First-principles data

[OFR2] CaPd5AlGa (Cmcm) (remark: doubtful: it includes the strain energy of another functional's geometry): relative energy E_rel (reference: I4mm ordering) = -0.373 meV atom⁻¹
[r2SCAN] ordered CsCaAs0.25P0.25Sb0.5 (C2): relative energy E_rel (reference: I4mm ordering) = -5.447 meV atom⁻¹